Simulation summary

PBE+D3(BJ) gives Y2Bi2Se3Te3 (space group Cm, #8) (biaxially strained by -1.5% in the (100) plane) (remark: doubtful) a CBM effective mass of 0.26 m_e.
PBE predicts that InHF2 (space group P4/mmm, #123) (biaxially strained by +1.5% in the (001) plane) has a lattice parameter a of 4.318 angstrom, a length of lattice vector c of 3.698 angstrom, a mass per unit volume of 3.705 g cm⁻³, a mean nearest-neighbour (NN) spacing of 2.004 angstrom, a distance from fluorine to the closest atom in its first coordination shell of 2.159 angstrom and a maximum distance from F to its first-shell neighbors of 2.159 angstrom.
PET-OMAD-S (machine-learned potential) predicts that Ga3P2As (space group P-4m2, #115) (+0.75% uniaxial deformation along [100]) has an atomic volume of 21.0 A^3/atom.
PET-MAD-S 1.6 (machine-learned potential) predicts that Hf2S (dihafnium sulfide) (space group P6_3/mmc, #194) has a lowest q = 0 optical phonon frequency ν_opt (minus sign if imaginary) of 73.30 cm-1.
r²SCAN gives rock-salt molybdenum mononitride an electronic DOS in a window of about ±0.2 eV centered on the Fermi energy of 0.842 states/eV per atom, a mean magnitude of the group velocity on the Fermi surface of 5.962 10⁵ m/s and a ΔE relative to P63mc of 432.9 meV atom⁻¹.
PBEsol gives Hf4CN2 (space group Cmme, #67) (biaxially strained by -1.6% in the (001) plane) a lattice parameter a of 6.287 angstrom, a b of 8.948 angstrom, a length of lattice vector c of 6.472 angstrom, a mass per unit volume of 13.76 g cm⁻³, a mean nearest-neighbour (NN) spacing of 2.198 angstrom and a distance from carbon to the closest atom in its first coordination shell of 2.237 angstrom.
r²SCAN gives GeSi2 (space group Imm2, #44) (biaxially strained by -0.8% in the (001) plane) a ΔE vs. the undeformed cell of 1.519 meV atom⁻¹ and a half-trace of the in-plane stress tensor (compression negative) of -1.392 GPa.
HSE06@PBE predicts that Li2TaNbO6 (space group R-3, #148) (biaxially strained by +0.8% in the (0001) plane) has a calculated smallest direct gap of 4.891 eV.
HSE06 predicts that InGaTe2 (space group P-6m2, #187) has a calculated smallest direct gap of 0.950 eV.
MACE-MPA-0 (machine-learned potential) gives Ta3SnS6 (space group P6_3/mcm, #193) a formation enthalpy of -1.03 eV atom⁻¹.
SevenNet-l3i5 (machine-learned potential) gives LiBS2 (space group P3m1) (+2% uniaxial strain along [0001]) a ΔE vs. the undeformed cell of 2.481 meV atom⁻¹ and a uniaxial stress (tension positive) of 2.616 GPa.
PBE gives Ni3Sn2Bi2 (space group Cm, #8) (remark: without LO-TO splitting) a highest Γ-point phonon frequency of 209 cm-1.
WC predicts that HfSiCSn (space group R3m, #160) (at 3 GPa) has an atomic volume of 17.5 A^3/atom.
SevenNet-0 (machine-learned potential) predicts that Sr2HfSnO6 (space group P4/m) has an atomic volume of 13.9 A^3/atom.
WC predicts that Pb2HfTiO6 (space group I4mm, #107) (at 7.5 GPa) has a calculated bandgap of 2.23 eV.
PBEsol predicts that BaSr2Sn3O9 (space group P4/mmm, #123) (+3% equibiaxial strain in (001), other strain components zero) has a calculated smallest direct gap of 1.135 eV.
PBE predicts that Ti4CN3 (space group Cmmm) (-0.8% uniaxial strain along [001]) has an atomic volume of 9.7 A^3/atom.
SevenNet-l3i5+D3(BJ) (machine-learned potential) gives CsLiTaNbO6 (space group R3m, #160) a formation enthalpy of -2.42 eV atom⁻¹.
PET-OMat-S (machine-learned potential) gives TiPt7Si5Ge3 (space group Pm, #6) (+1.5% uniaxial deformation along [100]) an atomic volume of 16.1 A^3/atom.
MACE-MPA-0 (machine-learned potential) predicts that BiP4TaO10 (space group Pc, #7) has a lowest q = 0 optical phonon frequency ν_opt (minus sign if imaginary) of 25.00 cm-1.
PBE gives a sheet of ScCl3 (scandium chloride) (in the unit cell of FeCl3) an IP of 8.02 eV.
PET-OMat-S (machine-learned potential) gives VOTe (space group Cmmm, #65) a lowest q = 0 optical phonon frequency ν_opt (minus sign if imaginary) of 69.58 cm-1.
Experiment gives unstrained MnSi (cubic B20, P213) an ordered moment of 0.4 μB (for Mn, helimagnetic ordered state). LDA gives B20 MnSi (space group P213) (+1% biaxial strain in the (001) plane) an electronic DOS in a window of about ±0.2 eV centered on the Fermi energy of 0.849 states/eV per atom, a spin polarisation of the electronic states near the Fermi level of -24.95 % and a maximum site-projected spin moment of 0.837 Bohr magnetons.
LDA+U predicts that PbBi2TiO6 (space group R3, #146) has an atomic volume of 14.6 A^3/atom.
PET-OMat-S (machine-learned potential) predicts that MgGeSi2P4 (space group I-4, #82) has an atomic volume of 21.0 A^3/atom.
PBEsol gives Ga3AsSb2 (space group Imm2, #44) (-0.5% uniaxial deformation along [010]) an atomic volume of 26.6 A^3/atom.
PBE predicts that InSbTe3 (space group Cm, #8) (at 0.5 GPa) (remark: doubtful: the gap is so narrow that the bands may be crossed or inverted) has a calculated smallest direct gap of 0.628 eV.
PBE+D3 gives LiMg2Tl (space group Fm-3m, #225) an electronic DOS in a window of about ±0.2 eV centered on the Fermi energy of 0.292 states/eV per atom and a mean magnitude of the group velocity on the Fermi surface of 7.286 10⁵ m/s.
GFN1-xTB (tight binding) predicts that Al4P2AsSb (space group Pmm2, #25) has a lowest q = 0 optical phonon frequency ν_opt (minus sign if imaginary) of 38.39 cm-1.
PBE+D3(BJ) gives SbNbCl4I4 (space group Pmmm) an atomic volume of 30.8 A^3/atom.
PBE gives Mn3CdZn2 (space group Cmmm, #65) a net magnetization of 1.51 μB per atom.
PBEsol predicts that ZrTa4W3C8 (space group R3m, #160) (biaxially strained by -0.8% in the (0001) plane) (remark: doubtful) has a ΔE vs. the undeformed cell of 2.261 meV atom⁻¹.